Computed values

Q: What does r2SCAN+rVV10 give for a Mn dopant on an As site in alpha-arsenic(III) telluride [C2/m, monoclinic] (Wyckoff position 4i, 6-fold coordinated by Te, average bond length 2.88 Å)?
A: The minimum Mn–Te interatomic distance in charge state +1 is 2.65 Å, the off-center displacement of Mn (charge state +1) is 0.10 Å, the minimum Mn–Te interatomic distance in charge state 0 is 2.67 Å, the off-center displacement of Mn (charge state 0) is 0.13 Å, the minimum Mn–Te interatomic distance in charge state -1 is 2.81 Å and the off-center displacement of Mn (charge state -1) is 0.07 Å.